Simulation summary

Task: estimate the RPBE-D3(0) on r²SCAN+rVV10 geometries result for one HF molecule on free-standing graphene with a four-atom hole (one C and its three neighbours) (remark: r2SCAN+rVV10 missed its lab check on the few such cases measured; partly strain, at r2SCAN+rVV10's lattice constant).
Answer: energy relative to the free gas (at the transition state for passing through) 2.59 eV

Task: estimate the PBEsol on HSE06 geometries result for a $\mathrm{Ag_{Ga}}$ center in beta-gallium oxide (charge state +1, total spin 1/2, Ga site with CN = 6 (avg. Ga–O 2.00 Å), point group ≈ C1).
Answer: net spin on all the Ag atoms 0.30 electrons, net spin on all the Ga atoms 0.01 electrons and net spin on all the O atoms 0.69 electrons

Q: What does r2SCAN give for the 16 O atoms (those within 4 Å of the defect) at an O vacancy holding one H (charge -1; as H on metal; the missing O was bonded to 1 In, 1 Ga and 2 Zn; nearest metals Ga at 1.7 Å, Zn at 1.9 Å, Zn at 1.9 Å, In at 2.6 Å and Ga at 3.2 Å) in amorphous In-Ga-Zn-O (In:Ga:Zn = 4:2:3) (remark: not checked against measurements; a learned potential made the glass; metals trap two of the electrons, and in HSE06 such forms are almost never as stable as charge +1; without the cell's charged background, about 0.2 eV higher per unit of positive charge)?
A: The mean initial-state O 1s binding-energy shift (relative to the same atoms without the defect) is -0.09 eV.

Task: estimate the r²SCAN+rVV10 result for the reaction Hf-O-H* + ZrCl4 → Hf-O-ZrCl3* + HCl (next cycle's ligand exchange; following O-H* + HfCl4 → O-HfCl3* + HCl and then O-HfCl3* + H2O → O-HfCl2(OH)* + HCl and then O-HfCl2(OH)* + H2O → O-HfCl(OH)2* + HCl and then O-HfCl(OH)2* + H2O → O-Hf(OH)3* + HCl; the grafted Hf is bonded to one O and one OH of the surface) on α-cristobalite SiO2(101) with 4.9 single silanols per nm² (1.63 nm² cell) (remark: this method missed its lab check on barriers; a lower path may exist).
Answer: activation barrier (from the adsorbed state) 1.21 eV and overall barrier (largest rise from any state to a later one, desorption included) 1.47 eV

Task: estimate the r2SCAN result for an In atom (with a share of the trapped electrons; neighbours O at 2.21, 2.23, 2.27 and 2.42 Å; nearest metal Zn at 2.75 Å; 1.99 Å from the defect) at an O vacancy holding one H (charge -1; as H on metal; the missing O was bonded to 1 In and 3 Zn; nearest metals Zn at 1.3 Å, In at 2.0 Å, Zn at 2.1 Å, Zn at 2.3 Å and Zn at 3.1 Å) in amorphous In-Zn oxide (In:Zn = 1:3) (remark: such values missed their lab check, which had only other elements; a learned potential made the glass; it may ionize in a larger cell; metals trap two of the electrons, and in HSE06 such forms are almost never as stable as charge +1).
Answer: quadrupole coupling C_Q of ¹¹⁵In -239 MHz and field-gradient asymmetry η 0.87

Task: estimate the DD-PBE0 on HSE06 geometries result for Mn on Si's site in zinc-blende SiGe (space group F-43m) (an ordered alloy, charge +1, spin 1, about Td symmetry, nucleus: Mn with 4 Ge at 2.51 Å, part of the defect and with the most spin) (remark: may be spin-contaminated).
Answer: net spin on the atom (in its Voronoi cell) 3.815 electrons

Task: estimate the one-shot HSE06 on r²SCAN+rVV10 orbitals and geometries result for a free-standing (011) film of 8 cation layers cut from polar orthorhombic (Pca21) Hf0.5Zr0.5O2 (polar axis c, Hf and Zr in alternate planes, with 1 × (O added as a peroxide) on each face per 37 Å² cell, faces named by its polarization as cut) (remark: not checked against measurements; the film left that phase as it relaxed, and what it became depends on the search).
Answer: excess energy per surface area (mean of both faces, relative to the crystal and free O2 at 0 K) 1.349 J/m² and energy relative to the bulk monoclinic (P21/c) phase and free O2 at 0 K 460.7 meV per cation

Q: What does LAK on r²SCAN geometries give for a Ga atom (bonded to 5 O; 3.29 Å from the defect) at an O vacancy holding one H (charge -1; as H on metal; the missing O was bonded to 1 In and 2 Ga; nearest metals Ga at 1.7 Å, Ga at 1.9 Å, In at 2.2 Å, In at 3.2 Å and Ga at 3.5 Å) in amorphous In-Ga-O with In:Ga = 1:2 (remark: such values missed their lab check; a learned potential made the glass; the structure isn't a minimum in HSE06; metals trap two of the electrons, and in HSE06 such forms are almost never as stable as charge +1)?
A: The quadrupole coupling C_Q of ⁷¹Ga is 10.9 MHz.

Task: estimate the r2SCAN result for a Zn atom (neighbours O at 1.93, 1.96 and 1.99 Å; H at 1.63 Å; nearest metal In at 3.12 Å; 1.63 Å from the defect) at an O vacancy holding two H (charge +2; as one H on metal and a hydroxyl; the missing O was bonded to 1 In, 1 Ga and 1 Zn; nearest metals Zn at 1.9 Å, Ga at 1.9 Å, In at 2.3 Å, Ga at 3.3 Å and In at 3.7 Å) in amorphous In-Ga-Zn-O (In:Ga:Zn = 3:2:1) (remark: not checked against measurements; a learned potential made the glass; without the cell's charged background, about 0.2 eV higher per unit of positive charge; with the core hole its sign may differ).
Answer: initial-state Zn 1s binding-energy shift (relative to its element's mean in the defect-free film) 1.09 eV and initial-state Zn 1s binding-energy shift (relative to the same atom without the defect) 0.78 eV

Q: What does ωB97M-V//ωB97X-D3(BJ) give for gaseous TeMePh (name: methyl(phenyl)tellurium)?
A: The change in the cation's energy on relaxing from the neutral's geometry is -0.04 eV.

Q: What does r²SCAN+rVV10 give for a Si monomer on Au(100) (remark: this method missed its lab check on barriers)?
A: The hopping diffusion barrier in the easiest direction is 1.063 eV.

Q: What does HISS give for a $\mathrm{N_{B}}$ center in c-boron nitride (spin magnetic moments of 1 and 0 μB in charge states -1 and -2, respectively, metastable in charge state -1) (remark: such values missed their lab check)?
A: The vertical emission energy if radiative (electron capture at charge -1) is 0.58 eV, the vertical photoionization energy (electron release from charge -2) is 2.40 eV, the vertical emission energy if radiative (hole capture at charge -2) is 4.26 eV and the vertical photoionization energy (hole release from charge -1) is 6.07 eV.

Q: What does transition-state theory on RPBE with r²SCAN+rVV10's prefactor give for a single Cl atom adsorbed on clean NiAl(110) (remark: the same calculation in r2SCAN+rVV10 missed its lab check on barriers)?
A: The rate per path of hopping in the second easiest direction (25 °C) is 2.2e+09 s⁻¹, the rate per path of hopping in the second easiest direction (100 °C) is 9.9e+09 s⁻¹, the rate per path of hopping in the second easiest direction (250 °C) is 5.5e+10 s⁻¹ and the rate per path of hopping in the second easiest direction (400 °C) is 1.4e+11 s⁻¹.

Task: estimate the harmonic transition-state theory on r²SCAN+rVV10//rev-vdW-DF2 result for the reaction Ir(C2H4)2(acac)* + O* → Ir(C2H4)2* + CH3C(O)2CHC(CH3)O* on Ir(211) precovered with 7.7 O per nm² (1.82 nm² cell, acac: acetylacetonate) (remark: the same calculation in rev-vdW-DF2 missed its lab check on clean surfaces' barriers; the barrier may be too high, as the path starts above the reactants' lowest state; the path may rise further; only an estimate, as no saddle converged; may be too fast, as any rise to the separated fragments isn't counted).
Answer: log10 of the forward rate constant in s⁻¹ (200 °C, per site at unit coverages) -13.0, log10 of the forward rate constant in s⁻¹ (300 °C, per site at unit coverages) -8.8 and log10 of the forward rate constant in s⁻¹ (400 °C, per site at unit coverages) -5.8

Task: estimate the rev-vdW-DF2 result for an adlayer of cod on Al/Cu-terminated η2-CuAl(001) (axes b < c < a) (1.48 nm² cell, cod: 1,5-cyclooctadiene) (remark: not checked against measurements).
Answer: mean adsorption energy per adsorbate (negative if bound) (0.7 per nm²) -1.40 eV, mean adsorption energy per adsorbate (negative if bound) (1.4 per nm²) -1.39 eV, mean adsorption energy per adsorbate (negative if bound) (2.0 per nm²) -1.35 eV and mean adsorption energy per adsorbate (negative if bound) (2.7 per nm²) -1.24 eV

Task: estimate the rev-vdW-DF2 result for the reaction MoO2Cl2* → MoOCl2* + O* on Mo(321) precovered with 7.2 Cl per nm² (1.11 nm² cell) (remark: the layer rearranges into a higher form than its reference, and a lower one may exist).
Answer: Mo-O distance in the transition state (breaking bond) 2.64 Å, magnitude of the transition state's imaginary frequency (rigid slab) 150 cm-1, net Bader charge on the adsorbate in the transition state -2.21 e and zero-point correction to the forward barrier -0.03 eV

Q: What does r2SCAN give for AlN (hexagonal, P63mc) with 6.25% Se occupancy on the N site (3.0×10²¹ cm⁻³) (periodically repeated neutral dopants, lattice constants fixed at the undoped r2SCAN values, no SOC) (remark: not checked against measurements; the structure may be peculiar to so small a cell; the conduction band edge is ill-defined)?
A: The shift on doping of the lowest level into which the conduction band edge splits (minority spin) is -0.525 eV, the spectral weight of the lowest level into which the conduction band edge splits (minority spin) is 50 %, the shift on doping of the second-lowest level into which the conduction band edge splits (minority spin) is 0.616 eV and the spectral weight of the second-lowest level into which the conduction band edge splits (minority spin) is 37 %.

Task: estimate the binary-encounter-Bethe (BEB) theory on G0W0 levels//ωB97X-D3(BJ) result for gaseous pyridazine (remark: not checked against measurements).
Answer: total electron-impact ionization cross section at 70 eV 12.4 Å², total electron-impact ionization cross section at 100 eV 12.2 Å², total electron-impact ionization cross section at 200 eV 9.85 Å², total electron-impact ionization cross section at 500 eV 5.86 Å² and total electron-impact ionization cross section at 1000 eV 3.57 Å²

Task: estimate the ωB97X-D3(BJ) result for the reactant-side complex (gas-phase protolysis, HfF$_4$ + CH$_3$CH$_2$OH → Hf(CH$_3$CH$_2$O)F$_3$ + HF) (calculated as a singlet).
Answer: Hf-F distance (bond that the reaction breaks) 1.94 Å, Hf-F Mayer bond order (bond that the reaction breaks) 0.89, H-O distance (bond that the reaction breaks) 0.97 Å, H-O Mayer bond order (bond that the reaction breaks) 0.95, Hf-O distance (bond that the reaction forms) 2.31 Å and Hf-O Mayer bond order (bond that the reaction forms) 0.30

Q: What does PBEsol ΔSCF on r²SCAN geometries give for the $\mathrm{Hf_{Zr}}$–$\mathrm{V_{O}}$ center in baddeleyite (zirconia) (charge 0, on the O site with 4 Zr at 2.15 to 2.27 Å, atom: Hf with 6 O at 2.02 to 2.24 Å, part of the defect) (remark: such values missed their lab check, which had only other elements; the frozen core may make Hf's shifts 10 to 20% too large)?
A: The core-level Hf 4f binding-energy shift (relative to Hf on Zr's site at charge 0) is -0.33 eV.

Task: estimate the ωB97X-D3(BJ) result for the bimolecular gas-phase insertion step SiHCl + InCl$_3$ → In(SiHCl$_2$)Cl$_2$.
Answer: reaction entropy at 298 K and 1 bar -154.2 J/(mol K) and zero-point contribution to the reaction enthalpy 10.9 kJ/mol

Task: estimate the LAK on r²SCAN+rVV10 geometries result for Mo-site-doped 2H-MoTe$_2$ (P63/mmc) with an atomic ratio Hf/(Mo + Hf) of 4.17% (5.4×10²⁰ cm⁻³) (bulk layered crystal, periodic neutral dopants, undoped r2SCAN+rVV10 lattice, site symmetry mm2, no SOC) (remark: not checked against measurements; another form is close in energy, and other methods may prefer it).
Answer: share of the conduction band edge on Hf 0.6 % and spin splitting of the conduction band edge (minority minus majority) 0.071 eV

Q: What does HSE06 give for Pt on Si's site near the interface of pseudomorphic Si0.75Ge0.25 on Si(001) (Δz = 1.9 Å into Si from interface 1, site with coordination 4 (all Si)) (remark: one site in one model)?
A: The transition level above valence band of Si0.75Ge0.25 (+1/0) is 0.03 eV, the transition level below conduction band of Si0.75Ge0.25 (+1/0) is 0.89 eV, the transition level above valence band of Si (+1/0) is 0.29 eV, the transition level below conduction band of Si (+1/0) is 0.84 eV, the transition level above valence band of Si0.75Ge0.25 (0/-1) is 0.63 eV and the transition level below conduction band of Si0.75Ge0.25 (0/-1) is 0.28 eV.

Q: What does r²SCAN ΔSCF give for the $\mathrm{F_{C}}$–$\mathrm{Ti_{Si}}$ center in 4H-silicon carbide (4H polytype, charge +3, on the C site with 4 Si at 1.88 to 1.90 Å and the Si site with 4 C at 1.88 to 1.89 Å, atom: F with 3 Si at 1.92 to 2.36 Å and 1 Ti at 2.02 Å, part of the defect) (remark: such values missed their lab check, which had only other elements)?
A: The core-level F 1s binding-energy shift (relative to F on C's site at charge +1) is 1.41 eV, the initial-state part of the F 1s shift (relative to F on C's site at charge +1) is 1.75 eV and the final-state (screening) part of the F 1s shift (relative to F on C's site at charge +1) is -0.34 eV.